Simulation summary

At the r2SCAN with HSE06 band edges level, Mn on Al's site in MgAl2O4 spinel (Fd-3m) (remark: less sure for a partly filled d or f shell; the host's gap may be too narrow; this method missed its lab check) shows a transition level above valence band (+1/0) of 3.38 eV, a transition level below conduction band (+1/0) of 3.81 eV, a transition level above valence band (0/-1) of 4.47 eV and a transition level below conduction band (0/-1) of 2.71 eV.
According to r2SCAN+rVV10 on r2SCAN geometries, an interstitial Ir atom in normal-density a-SiO2 generated by bond switching (mean over cells' lowest sites) (remark: not checked against measurements; the glass is a bond-switching model) has a transition level above valence band (+2/+1) of 1.20 eV, a transition level above valence band (+1/0) of 2.36 eV and a transition level above valence band (0/-1) of 4.24 eV.
According to hybrid DFT (HSE06), Cr substituting for La in A-type La2O3 (net spin 2 μB at charge +1 and 3 μB at charge 0) has a transition level above valence band (+1/0) of 2.86 eV and a transition level below conduction band (+1/0) of 2.38 eV.
According to DFT (r2SCAN), N substituting for O in θ-Al2O3 (C2/m) (on the O site with 3 Al neighbours at a mean 1.79 Å, net spin 0 μB at charge +1 and 1 μB at charge 0) (remark: this method missed its lab check) has a transition level above valence band (+1/0) of 0.27 eV and a transition level below conduction band (+1/0) of 5.30 eV.
At the hybrid DFT (HSE06) level, C substituting for Si in alpha-Si3N4 (on the 6c site with 4 N neighbours at a mean 1.74 Å) (remark: the host's gap may be too narrow) shows a transition level above valence band (+1/0) of 0.30 eV, a transition level below conduction band (+1/0) of 5.83 eV, a transition level above valence band (0/-1) of 4.44 eV, a transition level below conduction band (0/-1) of 1.69 eV, a transition level above valence band (-1/-2) of 4.75 eV and a transition level below conduction band (-1/-2) of 1.38 eV.
At the DFT (r2SCAN) level, interstitial oxygen in amorphous indium gallium zinc oxide (In:Ga:Zn = 4:1:1) (at a site where it rests at charge 0 as a peroxide ion, with O bonded to Zn at 2.08 Å, In at 2.16 Å, and O bonded to In at 2.18 Å, In at 2.31 Å, Zn at 2.36 Å) (remark: a learned potential made the glass; not checked against measurements, and a related check on crystals missed; one site in one model) shows a transition level above valence band (0/-2) of 0.68 eV.
According to HSE06 + a hydrogenic model with r2SCAN's band mass, an interstitial Al atom in MgZn3Se4 (P-43m) (an ordered alloy) (remark: a lower state may be missing; the guest may have taken a host atom's site; the host's gap may be too narrow; this method missed its lab check) has a transition level above valence band (+1/0) of 2.61 eV and a transition level below conduction band (+1/0) of 0.03 eV.
According to DD-r2SCAN, a defect pair of a C-site vacancy and N substituting for C in 4H-SiC (on the hexagonal site of C and the quasi-cubic site of C, net spin 1 μB at charge +2 and 0 μB at charge +1) (remark: the pair isn't bound at some charges) has a transition level above valence band (+2/+1) of 1.51 eV and a transition level below conduction band (+2/+1) of 1.99 eV.
According to r2SCAN with HSE06 band edges, Ru substituting for Zr in orthorhombic PbZrO3 (remark: less sure for a partly filled d or f shell; a charge may not be stable; the host's gap is unsure) has a transition level above valence band (+3/+2) of 0.45 eV, a transition level below conduction band (+3/+2) of 3.41 eV, a transition level above valence band (+2/+1) of 0.52 eV and a transition level below conduction band (+2/+1) of 3.33 eV.
According to HISS, a defect pair of a substitutional N impurity and a substitutional B impurity in diamond cubic Si (Fd-3m) (net spin 0 μB at charge 0 and 1 μB at charge -1) (remark: this method missed its lab check) has a transition level above valence band (0/-1) of 1.21 eV and a transition level below conduction band (0/-1) of 0.21 eV.
At the hybrid DFT (HSE06) level, an adatom of F on free-standing monolayer GeSe (puckered) (remark: one charge is never the lowest in HSE06 (negative U); such values missed their lab check) shows a transition level above valence band (+1/0) of 0.87 eV, a transition level below conduction band (+1/0) of 1.04 eV, a transition level relative to the vacuum level (+1/0) of -4.25 eV, a transition level above valence band (0/-1) of 0.54 eV, a transition level below conduction band (0/-1) of 1.37 eV and a transition level relative to the vacuum level (0/-1) of -4.58 eV.
According to DD-PBE0 on r2SCAN geometries, interstitial La in amorphous Na2Si2O5 (mean over cells' lowest sites) (remark: not checked against measurements; a learned potential made the glass; a charge between them is left out, as it didn't stay on the guest) has a transition level above valence band (+3/+1) of 5.59 eV.
At the r2SCAN with HSE06 band edges level, an interstitial Co atom in Si2CN4 (Aea2) (remark: a lower state may be missing; less sure for a partly filled d or f shell; an unsure finite-size correction; the host's gap may be too narrow) shows a transition level above valence band (+2/+1) of 1.56 eV and a transition level below conduction band (+2/+1) of 4.21 eV.
At the DFT (r2SCAN) level, an extra Sb atom in hydrogenated amorphous silicon, with 10% H (mean over cells' lowest sites) (remark: not checked against measurements; a learned potential made the glass; a charge between them is left out, as it didn't stay on the guest) shows a transition level above valence band (+1/-1) of 0.61 eV.
At the hybrid DFT (HSE06) level, Mn substituting for In in wurtzite InN (P63mc) (remark: an unsure finite-size correction; a less sure level; less sure for a partly filled d or f shell; a charge may not be stable; this method missed its lab check) shows a transition level above valence band (+2/+1) of 0.50 eV, a transition level below conduction band (+2/+1) of 0.18 eV, a transition level above valence band (+1/0) of 0.63 eV and a transition level below conduction band (+1/0) of 0.05 eV.
According to dielectric-dependent range-separated hybrid r2SCAN, the in-layer Ru interstitial defect in free-standing ML 2H-WS2 (remark: the same atoms are lower as another defect; its charges may be different centres; a charge is only barely stable; such values missed their lab check) has a transition level above valence band (0/-1) of 2.85 eV, a transition level below conduction band (0/-1) of 0.08 eV and a transition level relative to the vacuum level (0/-1) of -3.58 eV.